Relaxed structures from a DFT study of these cases:
- H in place of one Al atom in the top plane of the Al/Ru-terminated RuAl(110) surface; H sits at the side of the vacancy
- H in place of one Al atom 2.1 Å below the Al/Ru-terminated RuAl(110) surface; H sits at the side of the vacancy
- H in place of one Al atom 4.2 Å below the Al/Ru-terminated RuAl(110) surface; H sits at the side of the vacancy

They can include metastable forms, forms that only their symmetry keeps from distorting, and reference structures, such as a clean host or a free molecule. Many lattices were held, and may come from another functional. Learned potentials proposed many of the starting structures, and made any amorphous part.

A slab (35 Al, 1 H and 36 Ru atoms), relaxed in rev-vdW-DF2 with the first 24 atoms held:
72
Lattice="8.9748 0 0 -2.9916 8.4615 0 0 0 24.1" pbc="T T F"
Ru 4.487 0 5.5
Al 1.994 0.705 5.5
Ru -0.499 1.41 5.5
Al 5.983 2.115 5.5
Ru 3.49 2.821 5.5
Al 0.997 3.526 5.5
Ru -1.496 4.231 5.5
Al 4.986 4.936 5.5
Ru 2.493 5.641 5.5
Al 0 6.346 5.5
Ru -2.493 7.051 5.5
Al 3.989 7.756 5.5
Al 0 0 7.615
Ru 6.482 0.705 7.615
Al 3.989 1.41 7.615
Ru 1.496 2.115 7.615
Al -0.997 2.821 7.615
Ru 5.485 3.526 7.615
Al 2.992 4.231 7.615
Ru 0.499 4.936 7.615
Al -1.994 5.641 7.615
Ru 4.487 6.346 7.615
Al 1.994 7.051 7.615
Ru -0.499 7.756 7.615
Ru 4.486 0.002 9.731
Al 1.99 0.71 9.705
Ru 8.47 1.408 9.726
Al 5.979 2.124 9.701
Ru 3.489 2.82 9.734
Al 0.999 3.516 9.703
Ru -1.492 4.232 9.727
Al 4.988 4.929 9.704
Ru 2.492 5.638 9.731
Al 0 6.349 9.709
Ru 6.481 7.05 9.727
Al 3.987 7.753 9.708
Al -0.002 0.006 11.84
Ru 6.467 0.722 11.805
Ru 1.496 2.116 11.834
Ru 5.487 3.525 11.833
Ru 0.515 4.92 11.807
Al -1.987 5.636 11.842
Ru 4.491 6.326 11.812
Ru -0.499 7.777 11.816
Al 3.99 1.408 11.872
Al -0.996 2.821 11.854
Al 2.994 4.235 11.872
Al 1.995 7.051 11.855
Al -0.021 6.326 13.814
Al 4.032 7.784 13.8
Al 1.999 0.713 13.943
Al 5.978 2.118 13.932
Al 0.999 3.525 13.933
Al 4.979 4.925 13.938
Ru -2.49 7.049 13.946
Ru -0.496 1.415 13.965
Ru 3.486 2.82 13.964
Ru 7.477 4.23 13.969
Ru 2.484 5.675 14.038
Ru 1.5 8.428 14.039
H 2.327 7.175 15.08
Al 0.166 0.002 16.045
Ru 6.545 0.574 15.959
Ru 5.448 3.488 16.049
Ru 0.406 5.056 15.965
Ru 4.368 6.518 15.952
Ru -0.393 7.572 15.959
Al 3.986 1.385 16.09
Ru 1.519 2.155 16.053
Al 7.964 2.81 16.068
Al 2.98 4.256 16.089
Al 6.799 5.637 16.052

A slab (35 Al, 1 H and 36 Ru atoms), relaxed in rev-vdW-DF2 with the first 24 atoms held:
72
Lattice="8.9748 0 0 -2.9916 8.4615 0 0 0 24.1" pbc="T T F"
Ru 4.487 0 5.5
Al 1.994 0.705 5.5
Ru -0.499 1.41 5.5
Al 5.983 2.115 5.5
Ru 3.49 2.821 5.5
Al 0.997 3.526 5.5
Ru -1.496 4.231 5.5
Al 4.986 4.936 5.5
Ru 2.493 5.641 5.5
Al 0 6.346 5.5
Ru -2.493 7.051 5.5
Al 3.989 7.756 5.5
Al 0 0 7.615
Ru 6.482 0.705 7.615
Al 3.989 1.41 7.615
Ru 1.496 2.115 7.615
Al -0.997 2.821 7.615
Ru 5.485 3.526 7.615
Al 2.992 4.231 7.615
Ru 0.499 4.936 7.615
Al -1.994 5.641 7.615
Ru 4.487 6.346 7.615
Al 1.994 7.051 7.615
Ru -0.499 7.756 7.615
Ru 4.486 0.003 9.73
Al 1.994 0.703 9.713
Ru 8.474 1.409 9.723
Al 5.981 2.124 9.698
Ru 3.488 2.819 9.735
Al 0.997 3.524 9.71
Ru -1.491 4.236 9.725
Al 4.988 4.929 9.702
Ru 2.492 5.638 9.729
Al 0.002 6.35 9.712
Ru -2.492 7.048 9.727
Al 3.987 7.754 9.707
Al 0.001 0.001 11.829
Ru 6.472 0.728 11.803
Ru 1.499 2.117 11.828
Al -0.992 2.829 11.841
Ru 5.483 3.521 11.828
Ru 0.509 4.941 11.829
Al -1.986 5.634 11.848
Ru 4.492 6.326 11.807
Al 1.997 7.057 11.848
Ru -0.494 7.756 11.84
Al 3.989 1.396 11.872
Al 2.987 4.243 11.871
Al 4.006 7.774 13.803
Al 2.001 0.718 13.921
Ru 8.473 1.408 13.939
Al 5.981 2.119 13.936
Ru 3.496 2.823 13.95
Al 1.011 3.531 13.912
Al 4.995 4.927 13.924
Al 0 6.322 13.927
Ru 6.48 7.053 13.938
Ru -1.492 4.219 13.961
Ru 2.507 5.692 14.007
Ru 1.513 8.431 14.02
Ru 6.504 0.52 15.943
Ru 4.384 6.497 15.929
Al 0.125 0.016 16.027
Ru 1.502 2.152 16.016
Ru 5.455 3.529 16.048
Ru 0.442 4.897 16.031
Al 6.885 5.661 16.035
Ru -0.406 7.71 16.008
Al 3.997 1.425 16.081
Al 7.921 2.745 16.058
Al 2.982 4.256 16.056
H 0.563 6.461 16.821

A slab (35 Al, 1 H and 36 Ru atoms), relaxed in rev-vdW-DF2 with the first 24 atoms held:
72
Lattice="8.9748 0 0 -2.9916 8.4615 0 0 0 24.1" pbc="T T F"
Ru 4.487 0 5.5
Al 1.994 0.705 5.5
Ru -0.499 1.41 5.5
Al 5.983 2.115 5.5
Ru 3.49 2.821 5.5
Al 0.997 3.526 5.5
Ru -1.496 4.231 5.5
Al 4.986 4.936 5.5
Ru 2.493 5.641 5.5
Al 0 6.346 5.5
Ru -2.493 7.051 5.5
Al 3.989 7.756 5.5
Al 0 0 7.615
Ru 6.482 0.705 7.615
Al 3.989 1.41 7.615
Ru 1.496 2.115 7.615
Al -0.997 2.821 7.615
Ru 5.485 3.526 7.615
Al 2.992 4.231 7.615
Ru 0.499 4.936 7.615
Al -1.994 5.641 7.615
Ru 4.487 6.346 7.615
Al 1.994 7.051 7.615
Ru -0.499 7.756 7.615
Ru 4.487 0.004 9.719
Al 1.991 0.7 9.713
Ru 8.467 1.408 9.724
Al 5.977 2.122 9.69
Ru 3.486 2.822 9.727
Al 0.994 3.52 9.708
Ru -1.497 4.233 9.724
Al 4.981 4.946 9.729
Ru 2.501 5.636 9.717
Al -0.002 6.345 9.708
Ru 6.477 7.046 9.731
Al 3.989 7.751 9.713
Al 0.01 0.009 11.842
Ru 6.48 0.734 11.829
Al 3.98 1.396 11.837
Ru 1.495 2.112 11.832
Al -0.986 2.816 11.844
Ru 5.492 3.51 11.815
Al 3.001 4.232 11.84
Ru 0.499 4.91 11.824
Al -1.991 5.628 11.846
Al 1.912 7.012 11.784
Ru -0.509 7.747 11.841
Ru 4.478 6.393 11.914
H 3.483 7.656 12.632
Al 1.996 0.702 13.911
Al 5.989 2.1 13.938
Ru 3.514 2.797 13.94
Al 1.025 3.536 13.933
Al 5.01 4.9 13.885
Al 0.03 6.293 13.919
Ru 8.473 1.374 14.015
Ru 7.489 4.195 13.955
Ru 2.52 5.627 13.951
Ru -2.463 7.024 13.95
Ru 1.542 8.431 14.001
Ru 3.993 7.889 14.382
Ru 1.42 2.055 16
Ru 5.492 3.571 15.998
Ru 0.548 4.94 16.046
Ru 4.571 6.147 16.034
Ru -0.389 7.772 15.972
Al 3.946 1.47 16.067
Al -0.978 2.888 16.094
Al 2.939 4.125 16.069
Al -1.869 5.655 16.07
Al 2.071 6.995 16.09
Al -2.928 8.346 16.096

A slab (35 Al, 1 H and 36 Ru atoms), relaxed in rev-vdW-DF2 with the first 24 atoms held:
72
Lattice="8.9748 0 0 -2.9916 8.4615 0 0 0 24.1" pbc="T T F"
Ru 4.487 0 5.5
Al 1.994 0.705 5.5
Ru -0.499 1.41 5.5
Al 5.983 2.115 5.5
Ru 3.49 2.821 5.5
Al 0.997 3.526 5.5
Ru -1.496 4.231 5.5
Al 4.986 4.936 5.5
Ru 2.493 5.641 5.5
Al 0 6.346 5.5
Ru -2.493 7.051 5.5
Al 3.989 7.756 5.5
Al 0 0 7.615
Ru 6.482 0.705 7.615
Al 3.989 1.41 7.615
Ru 1.496 2.115 7.615
Al -0.997 2.821 7.615
Ru 5.485 3.526 7.615
Al 2.992 4.231 7.615
Ru 0.499 4.936 7.615
Al -1.994 5.641 7.615
Ru 4.487 6.346 7.615
Al 1.994 7.051 7.615
Ru -0.499 7.756 7.615
Ru 4.493 0.001 9.728
Al 1.999 0.698 9.709
Ru 8.466 1.421 9.708
Al 5.98 2.11 9.705
Ru 3.49 2.821 9.725
Al 0.998 3.53 9.704
Ru 7.476 4.23 9.726
Al 4.98 4.947 9.727
Ru 2.501 5.644 9.728
Al 0.005 6.345 9.71
Ru 6.483 7.04 9.723
Al 3.992 7.757 9.712
Al 0.07 0.05 11.758
Ru 6.482 0.693 11.848
Al 3.989 1.399 11.836
Ru 1.503 2.129 11.819
Al 7.981 2.805 11.837
Ru 5.492 3.507 11.81
Al 3.001 4.235 11.841
Ru 0.502 4.92 11.826
Al 6.98 5.631 11.837
Al 1.985 7.042 11.845
Ru -0.484 7.742 11.842
Ru 4.452 6.408 11.895
H 5.105 7.549 13.064
Al 1.954 0.713 13.897
Al 5.966 2.099 13.928
Ru 3.496 2.791 13.941
Al 0.994 3.517 13.928
Ru 7.471 4.188 13.947
Al 4.996 4.895 13.871
Al 0.014 6.276 13.924
Ru 8.433 1.356 13.998
Ru 2.495 5.609 13.956
Ru -2.461 7.022 13.963
Ru 1.483 8.432 14.006
Ru 3.849 7.895 14.353
Ru 1.379 2.04 15.996
Ru 5.457 3.567 15.991
Ru 0.509 4.913 16.045
Ru 4.516 6.151 16.007
Ru -0.444 7.769 15.969
Al 3.9 1.47 16.075
Al 7.954 2.861 16.08
Al 2.904 4.11 16.075
Al -1.912 5.638 16.084
Al 2.009 6.97 16.103
Al 5.976 8.343 16.081

A slab (35 Al, 1 H and 36 Ru atoms), relaxed in rev-vdW-DF2 with the first 24 atoms held:
72
Lattice="8.9748 0 0 -2.9916 8.4615 0 0 0 24.1" pbc="T T F"
Ru 4.487 0 5.5
Al 1.994 0.705 5.5
Ru -0.499 1.41 5.5
Al 5.983 2.115 5.5
Ru 3.49 2.821 5.5
Al 0.997 3.526 5.5
Ru -1.496 4.231 5.5
Al 4.986 4.936 5.5
Ru 2.493 5.641 5.5
Al 0 6.346 5.5
Ru -2.493 7.051 5.5
Al 3.989 7.756 5.5
Al 0 0 7.615
Ru 6.482 0.705 7.615
Al 3.989 1.41 7.615
Ru 1.496 2.115 7.615
Al -0.997 2.821 7.615
Ru 5.485 3.526 7.615
Al 2.992 4.231 7.615
Ru 0.499 4.936 7.615
Al -1.994 5.641 7.615
Ru 4.487 6.346 7.615
Al 1.994 7.051 7.615
Ru -0.499 7.756 7.615
Ru 4.487 0.011 9.723
Al 1.988 0.704 9.709
Ru 8.468 1.409 9.726
Al 5.988 2.104 9.73
Ru 3.49 2.818 9.726
Al 0.997 3.524 9.707
Ru -1.494 4.227 9.725
Al 4.987 4.927 9.69
Ru 2.497 5.638 9.715
Al -0.007 6.352 9.711
Ru 6.473 7.048 9.728
Al 3.983 7.761 9.712
Al 0.006 0.014 11.843
Al 3.989 1.419 11.842
Ru 1.491 2.128 11.829
Al 7.969 2.818 11.845
Ru 5.478 3.541 11.815
Al 2.983 4.24 11.839
Ru 0.494 4.925 11.825
Al -1.979 5.649 11.842
Ru 4.511 6.326 11.828
Al 1.901 7.025 11.781
Ru -0.521 7.776 11.842
Ru 6.498 0.656 11.916
H 3.519 7.504 12.632
Ru 4.482 0.026 13.943
Al 1.991 0.767 13.931
Al 5.976 2.153 13.881
Ru 3.5 2.862 13.95
Al 0.999 3.533 13.931
Ru -1.505 4.261 13.946
Al 4.996 4.96 13.936
Al 0.026 6.355 13.899
Ru -0.5 1.443 13.96
Ru 2.524 5.696 14.005
Ru -2.504 7.088 14.01
Ru 4.076 7.658 14.379
Ru 6.436 0.92 16.032
Ru 1.48 2.134 16.048
Ru 5.501 3.486 15.994
Ru 0.605 5.021 15.993
Ru -0.566 7.735 15.976
Al -0.027 0.08 16.106
Al 3.893 1.398 16.063
Al -0.911 2.948 16.076
Al 3.003 4.187 16.087
Al -1.93 5.584 16.075
Al 1.99 7.18 16.08

A slab (35 Al, 1 H and 36 Ru atoms), relaxed in rev-vdW-DF2 with the first 24 atoms held:
72
Lattice="8.9748 0 0 -2.9916 8.4615 0 0 0 24.1" pbc="T T F"
Ru 4.487 0 5.5
Al 1.994 0.705 5.5
Ru -0.499 1.41 5.5
Al 5.983 2.115 5.5
Ru 3.49 2.821 5.5
Al 0.997 3.526 5.5
Ru -1.496 4.231 5.5
Al 4.986 4.936 5.5
Ru 2.493 5.641 5.5
Al 0 6.346 5.5
Ru -2.493 7.051 5.5
Al 3.989 7.756 5.5
Al 0 0 7.615
Ru 6.482 0.705 7.615
Al 3.989 1.41 7.615
Ru 1.496 2.115 7.615
Al -0.997 2.821 7.615
Ru 5.485 3.526 7.615
Al 2.992 4.231 7.615
Ru 0.499 4.936 7.615
Al -1.994 5.641 7.615
Ru 4.487 6.346 7.615
Al 1.994 7.051 7.615
Ru -0.499 7.756 7.615
Ru 4.487 0.002 9.718
Al 1.995 0.706 9.709
Ru 8.474 1.408 9.719
Al 5.992 2.094 9.723
Ru 3.497 2.822 9.716
Al 0.997 3.521 9.711
Ru 7.474 4.231 9.719
Al 4.972 4.975 9.722
Ru 2.492 5.641 9.721
Al 0 6.346 9.714
Ru -2.492 7.053 9.721
Al 3.99 7.75 9.708
Al 0.013 0.015 11.828
Al 3.999 1.4 11.827
Ru 1.493 2.101 11.837
Al 7.974 2.805 11.827
Ru 5.474 3.551 11.775
Al 2.988 4.219 11.818
Ru 0.5 4.926 11.827
Al 6.979 5.64 11.825
Al 1.955 7.055 11.82
Ru -0.503 7.76 11.841
Ru 6.496 0.655 11.85
Ru 4.449 6.408 11.924
Al 5.939 2.242 13.82
Al 2.006 0.671 13.939
Ru 3.463 2.79 13.924
Al 1.002 3.518 13.911
Ru -1.465 4.228 13.924
Al 5.012 4.848 13.949
Ru 2.539 5.656 13.886
Al 0.01 6.341 13.92
Ru 6.445 7.039 13.905
Ru 8.386 1.334 13.987
Ru 1.623 8.459 13.988
H 4.582 6.89 14.308
Ru 6.568 0.459 15.521
Ru 4.474 6.439 15.948
Ru 1.508 2.13 15.999
Ru 5.503 3.454 16.044
Al 3.022 4.245 16.023
Ru 0.477 4.864 16.012
Al 6.968 5.619 16.049
Ru -0.448 7.711 16.009
Al 3.989 1.388 16.063
Al 7.963 2.775 16.052
Al 1.941 6.9 16.073
Al -2.835 8.437 16.094

A slab (35 Al, 1 H and 36 Ru atoms), relaxed in rev-vdW-DF2 with the first 24 atoms held:
72
Lattice="8.9748 0 0 -2.9916 8.4615 0 0 0 24.1" pbc="T T F"
Ru 4.487 0 5.5
Al 1.994 0.705 5.5
Ru -0.499 1.41 5.5
Al 5.983 2.115 5.5
Ru 3.49 2.821 5.5
Al 0.997 3.526 5.5
Ru -1.496 4.231 5.5
Al 4.986 4.936 5.5
Ru 2.493 5.641 5.5
Al 0 6.346 5.5
Ru -2.493 7.051 5.5
Al 3.989 7.756 5.5
Al 0 0 7.615
Ru 6.482 0.705 7.615
Al 3.989 1.41 7.615
Ru 1.496 2.115 7.615
Al -0.997 2.821 7.615
Ru 5.485 3.526 7.615
Al 2.992 4.231 7.615
Ru 0.499 4.936 7.615
Al -1.994 5.641 7.615
Ru 4.487 6.346 7.615
Al 1.994 7.051 7.615
Ru -0.499 7.756 7.615
Ru 4.485 0.001 9.708
Al 1.998 0.716 9.716
Ru -0.497 1.41 9.724
Al 5.986 2.112 9.711
Al 0.991 3.522 9.677
Ru -1.493 4.23 9.721
Al 5.024 4.954 9.666
Al 0.01 6.335 9.718
Ru -2.486 7.06 9.725
Al 3.985 7.749 9.709
Ru 3.49 2.844 9.761
Ru 2.501 5.596 9.758
H 3.52 4.941 11.127
Al 0.008 0.017 11.823
Ru 6.478 0.693 11.817
Al 3.976 1.384 11.822
Ru 1.51 2.218 11.827
Al 7.908 2.814 11.824
Ru 5.381 3.55 11.817
Ru 0.56 4.862 11.844
Al -1.972 5.628 11.824
Ru 4.466 6.296 11.826
Al 1.978 7.057 11.814
Ru -0.508 7.749 11.813
Al 1.988 0.708 13.906
Ru 8.467 1.404 13.912
Al 5.974 2.111 13.901
Ru 3.474 2.851 13.865
Ru 7.471 4.23 13.91
Al 4.985 4.945 13.934
Ru 2.482 5.583 13.852
Al -0.01 6.345 13.909
Ru 6.473 7.052 13.908
Al 3.977 7.737 13.912
Ru 1.489 8.452 13.913
Al 0.98 3.503 13.967
Ru 6.485 0.705 15.993
Al 3.985 1.422 15.988
Ru 1.504 2.103 16.019
Al -0.994 2.82 16.031
Ru 5.483 3.517 15.993
Al 2.988 4.227 16.02
Ru 0.498 4.942 16.006
Al 6.976 5.639 16.028
Ru 4.478 6.34 16.01
Al 2.004 7.028 15.982
Ru -0.496 7.753 16.002
Al 5.983 8.455 16.031

A slab (35 Al, 1 H and 36 Ru atoms), relaxed in rev-vdW-DF2 with the first 24 atoms held:
72
Lattice="8.9748 0 0 -2.9916 8.4615 0 0 0 24.1" pbc="T T F"
Ru 4.487 0 5.5
Al 1.994 0.705 5.5
Ru -0.499 1.41 5.5
Al 5.983 2.115 5.5
Ru 3.49 2.821 5.5
Al 0.997 3.526 5.5
Ru -1.496 4.231 5.5
Al 4.986 4.936 5.5
Ru 2.493 5.641 5.5
Al 0 6.346 5.5
Ru -2.493 7.051 5.5
Al 3.989 7.756 5.5
Al 0 0 7.615
Ru 6.482 0.705 7.615
Al 3.989 1.41 7.615
Ru 1.496 2.115 7.615
Al -0.997 2.821 7.615
Ru 5.485 3.526 7.615
Al 2.992 4.231 7.615
Ru 0.499 4.936 7.615
Al -1.994 5.641 7.615
Ru 4.487 6.346 7.615
Al 1.994 7.051 7.615
Ru -0.499 7.756 7.615
Ru 4.487 -0.001 9.707
Al 1.997 0.722 9.716
Ru -0.498 1.409 9.725
Al 5.977 2.118 9.712
Al 0.992 3.518 9.685
Ru -1.487 4.231 9.719
Al 5.03 4.956 9.665
Al 0.008 6.344 9.715
Ru -2.489 7.062 9.725
Al 3.988 7.759 9.709
Ru 3.47 2.86 9.759
Ru 2.51 5.616 9.766
H 3.831 4.049 11.09
Ru 6.48 0.702 11.818
Al 3.985 1.394 11.812
Ru 1.503 2.19 11.845
Al 7.938 2.82 11.825
Ru 5.417 3.56 11.825
Ru 0.574 4.88 11.823
Al -1.969 5.635 11.821
Ru 4.435 6.284 11.816
Al 1.971 7.067 11.817
Ru -0.516 7.759 11.814
Al 5.972 8.459 11.825
Ru 4.48 0.003 13.911
Al 1.985 0.702 13.914
Ru 8.469 1.404 13.912
Al 5.965 2.122 13.906
Ru 3.445 2.857 13.851
Ru 7.467 4.232 13.908
Al 4.987 4.938 13.932
Ru 2.501 5.604 13.854
Al -0.002 6.343 13.904
Ru 6.475 7.048 13.91
Al 3.982 7.751 13.906
Al 0.971 3.527 13.956
Al 8.972 0 16.032
Ru 6.482 0.712 15.992
Al 3.981 1.435 15.98
Ru 1.501 2.114 16.01
Al -0.994 2.829 16.03
Ru 5.484 3.525 16
Al 2.989 4.233 16.015
Ru 0.499 4.951 16.009
Al 6.976 5.644 16.03
Ru 4.477 6.349 16.002
Al 2.001 7.039 15.982
Ru -0.499 7.76 15.999
